Simulation summary

We ran r2SCAN+rVV10 on the reaction C2F3O2* + H2 → CF3COOH + H* at a full inhibitor layer of CF3COOH (bound by CF3COOH + OH* → C2O2F3* + H2O; 3.4 per nm²) on a-SiO₂ slab with 4.1 surface OH per nm² (1.45 nm² surface unit cell) (remark: one patch of a glass that a learned potential made; the slab has a lower form) and found that its final-state (FS) bond length of the new H–Si bond is 1.46 angstrom.
We ran rev-vdW-DF2//r2SCAN+rVV10 on the reaction Si-H* + MoF6 → Si-MoF5* + HF on 4H-SiC(0001), with one H on each top Si atom (0.98 nm² cell) (remark: r2SCAN+rVV10 missed its lab check on barriers; its electronic state is in doubt; on the hexagonally stacked one of this polytype's two terraces) and found that its transition-state level, with the zero of energy at the separated reactants is 2.28 eV.
We ran transition-state theory on optB88-vdW//r2SCAN+rVV10 on the reaction Ru(PhEt)(Et-chd) → C16H21Ru* + H* (by C-H scission; Ru(PhEt)(Et-chd) = (1-ethyl-1,4-cyclohexadiene)(ethylbenzene)ruthenium) on pristine Cu(111) (supercell area 1.48 nm², p_gas = 10 Pa) (remark: r2SCAN+rVV10 missed its lab check on sticking probabilities; a lower path may exist; assumes that the H is carried off; with estimated vibrations) and found that its log10 of the net rate per site in s⁻¹ at 150 °C, ignoring competing reactions is -3.7, its log10 of the net rate per site in s⁻¹ at 250 °C, ignoring competing reactions is -3.2, its log10 of the net rate per site in s⁻¹ at 350 °C, ignoring competing reactions is -2.9 and its log10 of the net rate per site in s⁻¹ at 450 °C, ignoring competing reactions is -2.6.
When the reaction [C8H17S]* + HfCp(NMe2)3 → NMe2* + [C8H17S]Hf(C5H5)(NMe2)2 (HfCp(NMe2)3 = (cyclopentadienyl)tris(dimethylamido)hafnium) at a full inhibitor layer of 1-octanethiol (bound by OctSH + OH* → C8H17S* + H2O; 4.2 per nm²) on amorphous HfO2 with 6.7 OH per nm² (1.19 nm² cell, gas at 10 Pa) is calculated with transition-state theory on optB88-vdW//r2SCAN+rVV10 (remark: not checked against measurements; from a constrained structure, not a true saddle; one patch of a glass that a learned potential made; the final products' energy is unknown; with estimated vibrations), the log10 of the net rate per site in s⁻¹ at 150 °C, ignoring competing reactions is -49.7, the log10 of the net rate per site in s⁻¹ at 250 °C, ignoring competing reactions is -41.6 and the log10 of the net rate per site in s⁻¹ at 350 °C, ignoring competing reactions is -36.1.
We ran r2SCAN+rVV10 on bis(acetylacetonato)dicarbonylruthenium adsorbed on TiN(111), with a full layer of O in the places of the next N, and H on one O in three (1.62 nm² cell) (remark: not checked against measurements) and found that its non-dissociative adsorption energy (negative if bound) is -1.07 eV.
When tetrakis(dimethylamido)hafnium adsorbed on a full inhibitor layer of butanethiol (bound by BuSH → C4H9S* + ½ H2; 5.0 per nm²) on Mo(110)-(2×1)-O (0.5 ML, threefold hollow sites) (1.82 nm² surface unit cell) is calculated with r2SCAN+rVV10, the nearest-neighbor distance from the molecule's N to inhibitor H is 2.53 angstrom, the vertical distance of the precursor's Hf above the undisturbed layer's highest heavy atom is 2.5 angstrom and the net Bader charge of the adsorbed molecule is 0.02 e.
When the reaction [C2H6N]* + MoO2Br2 → Br* + [C2H6N]MoO2Br* at a full inhibitor layer of bis(dimethylamino)dimethylsilane (bound by SiMe2(NMe2)2 → SiC4H12N* + C2H6N*; 1.3 per nm²) on pristine W(110) (supercell area 1.48 nm², p_gas = 10 Pa) is calculated with transition-state theory on optB88-vdW//r2SCAN+rVV10 (remark: not checked against measurements; with estimated vibrations), the log10(k_rev/s⁻¹) at 400 °C is 6.9 and the log10 of the reactive uptake coefficient at 400 °C is 0.0.
When HfCl4 adsorbed on a full inhibitor layer of butylphosphonic acid (bound by BuPO3H2 → PC4H10O3* + ½ H2; 5.4 per nm²) on pristine Co(0001) (1.47 nm² surface unit cell) is calculated with r2SCAN+rVV10 (remark: not checked against measurements), the non-dissociative adsorption energy (negative if bound) is -0.35 eV.